According to DFT (r2SCAN), the (112) surface of scheelite-type BaMoO4 in I41/a has a γ_surf of 0.51 J/m^2.
At the DFT (r2SCAN) level, a Ca2Pd2In(11-3) slab in C2/c shows a γ_surf of 0.92 J/m^2.
According to DFT (r2SCAN), a Ba4NdIr3O12(20-1) slab in C2/m has a γ_surf of 1.00 J/m^2.
At the DFT (r2SCAN) level, a Ca3Bi4(100) slab in Fdd2 shows a γ_surf of 0.49 J/m^2.
At the DFT (r2SCAN) level, the (110) surface of GeO2 in Pa-3 shows a γ_surf of 1.06 J/m^2.
At the DFT (r2SCAN) level, a LaTaN3(012) slab in P2_1/c shows a γ_surf of 1.30 J/m^2.
At the r²SCAN+rVV10 level, a PbIn2Te4(021) slab in Cccm shows a γ_surf of 0.31 J/m^2.
According to DFT (r2SCAN), the (021) surface of ScNi3Zn9 in C2/m (no spin) has a γ_surf of 1.38 J/m^2.
At the DFT (r2SCAN) level, a ZnSiAsP(013) slab in I2_12_12_1 shows a γ_surf of 0.94 J/m^2.
At the r²SCAN+rVV10 level, an Ag2HgSnTe4(105) slab in I-42m shows a γ_surf of 0.40 J/m^2.
At the DFT (r2SCAN) level, an AgZn2InS4(110) slab in I-42m shows a γ_surf of 0.49 J/m^2.
At the r²SCAN+rVV10 level, the (11-1) surface of Ba3Ge2N2 in P21/m shows a γ_surf of 0.75 J/m^2.
According to r²SCAN+rVV10, a BaCdSe2(112) slab in Pnma has a γ_surf of 0.66 J/m^2.
At the r²SCAN+rVV10 level, the (102) surface of CuMgAuSiTe4 in I-4 shows a γ_surf of 0.41 J/m^2.
At the DFT (r2SCAN) level, a Zr9Co7In14(100) slab in Fm-3m (remark: perhaps lowered by a distortion) shows a γ_surf of 1.40 J/m^2.
According to DFT (r2SCAN), the (001) surface of PrGeSi in Imma has a γ_surf of 0.65 J/m^2.
At the DFT (r2SCAN) level, an Y3GaN2(10-10) slab in P6_3/mmc shows a γ_surf of 1.07 J/m^2.
At the DFT (r2SCAN) level, a MnIrBr6(001) slab in C2 shows a γ_surf of 0.03 J/m^2.
According to DFT (r2SCAN), the (10-12) surface of RbCu3Se2 in P-3m1 has a γ_surf of 0.32 J/m^2.
According to r²SCAN+rVV10, a Ba7Nb4MoO20(11-22) slab in P3m1 has a γ_surf of 0.97 J/m^2.
According to DFT (r2SCAN), a DyRh2Si2(113) slab in P4/nmm has a γ_surf of 1.71 J/m^2.
According to r²SCAN+rVV10, the (010) surface of InSe3 in P1 has a γ_surf of 0.16 J/m^2.
At the DFT (r2SCAN) level, the (21-30) surface of YNiZn in P-62m (no spin) shows a γ_surf of 1.40 J/m^2.
According to DFT (r2SCAN), a V5GaC2(013) slab in Immm has a γ_surf of 2.64 J/m^2.